crystal	space group	method	daylight through a 10 nm film [%]	width of hyperbolic range [eV]	mean interband ε2 from 800 to 2500 nm
Y5ScSe6	C2/m	r²SCAN	76	0.00	3.7
GeI3Br4	Amm2	r²SCAN+rVV10	86	1.66	0.03
La3IrAu2	C2/m	r²SCAN	54	0.00	35
BaIrAl2	R-3m	r²SCAN	44	0.07	15